compound, symmetry, system, functional, remark, γ_surf [J m-2]
tetragonal potassium manganese chloride (KMnCl3), P4/mbm, "(100) slab, 3.4 Å thick film", DFT-r2SCAN, not the ground state, 0.26
Rh3In4, R-3m, "(0001) surface, 14.5 Å film", PET-OMat-S (machine-learned potential), -, 0.84
tetragonal Mg5Sc4, I4/mmm, "(101) slab, 8.4 Å thick film", DFT-PBEsol, -, 1.26
orthorhombic SrHN, Cmcm, "(001) slab, 8.1 Å thick film", DFT (LDA), doubtful: it includes the strain energy of another functional's geometry, 0.44
Al5P3As2, C2, "(100) surface, 13.2 Å film", DFT-HSE06, doubtful: it includes the strain energy of another functional's geometry, 1.58
Ca2GeS4, Fddd, "(001) surface, 11.3 Å film", HISS+SOC, doubtful: it includes the strain energy of another functional's geometry, 0.42
tetragonal V5CoPt4, P4/mmm, "(110) slab, 3.8 Å thick film", DFT-PBEsol, -, 2.81
rhombohedral Ca4Pt3, R-3m, "(10-11) slab, 8.3 Å thick film", PET-OMat-S (machine-learned potential), -, 0.69